Calculated properties

DD-r2SCAN predicts that the vacancy-Al pair (V_C–Al_Si) in 4H-carborundum (hexagonal (h) C site and quasicubic (k) Si site, spin moment 0 μB (q = +1) and 1 μB (q = 0), metastable at q = +1) (remark: such barriers missed their lab check, and real ones can be far lower) has a nonradiative electron capture barrier in the Marcus approximation, charge state +1 before capture of 0.53 eV, a classical barrier for hole capture at charge state 0 (configuration-coordinate diagram) of 1.39 eV and a Marcus barrier for hole capture in charge state 0 of 1.33 eV.
HISS predicts that O on N's site next to a vacancy of N in wurtzite GaN (P63mc) (net spin 0 μB at charge +2 and 1 μB at charge +1, in a metastable form at charge +2) (remark: the pair isn't bound at some charges; such barriers missed their lab check, and real ones can be far lower) has a nonradiative electron capture barrier in the Marcus approximation, charge state +2 before capture of 0.02 eV, a classical barrier for hole capture at charge state +1 (configuration-coordinate diagram) of 1.47 eV and a Marcus barrier for hole capture in charge state +1 of 1.38 eV.
r2SCAN meta-GGA gives Ag on Al's site in α-Al2O3 (R-3c) (net spin 1 μB at charge +1 and 2 μB at charge 0) (remark: such barriers missed their lab check, and real ones can be far lower) a Marcus barrier for hole capture in charge state 0 of 0.00 eV.
HISS predicts that C on O's site next to interstitial Li in α-quartz SiO2 (P3221) (net spin 2 μB at charge +1 and 1 μB at charge 0, in a metastable form at charge 0) (remark: the pair isn't bound at some charges; such barriers missed their lab check, and real ones can be far lower) has a nonradiative electron capture barrier in the Marcus approximation, charge state +1 before capture of 2.03 eV, a classical barrier for hole capture at charge state 0 (configuration-coordinate diagram) of 1.85 eV and a Marcus barrier for hole capture in charge state 0 of 1.46 eV.
HSE06 hybrid DFT predicts that Bi on Si's site next to Pt on Si's site in diamond cubic Si (Fd-3m) (net spin 0 μB at charge +1 and 1 μB at charge 0) (remark: the spin is unsure; the carrier changes its orbital on the way; such barriers missed their lab check, and real ones can be far lower) has a nonradiative electron capture barrier in the Marcus approximation, charge state +1 before capture of 0.22 eV and a Marcus barrier for hole capture in charge state 0 of 0.12 eV.
r2SCAN meta-GGA gives the Si-Si pair (Si_Hf–Si_Hf) in monoclinic hafnium(IV) oxide (total magnetic moment 0 μB for q = -2 and 1 μB for q = -3, metastable configuration at q = -2) (remark: a lower electronic state was found; one charge is never the lowest (negative U); the pair isn't bound at some charges; other motions may carry the capture; one vibration describes it poorly; one charge would lose its carrier to a band; the host also self-traps holes; from an extrapolated curve; such barriers missed their lab check, and real ones can be far lower) a Marcus barrier for hole capture in charge state -3 of 1.15 eV.
r2SCAN meta-GGA gives Pd on Ga's site in beta-Ga2O3 (C2/m) (on the Ga site with 6 O neighbours at a mean 2.00 Å, net spin 0 μB at charge +1 and 1 μB at charge 0) (remark: such barriers missed their lab check, and real ones can be far lower) a nonradiative electron capture barrier in the Marcus approximation, charge state +1 before capture of 0.01 eV.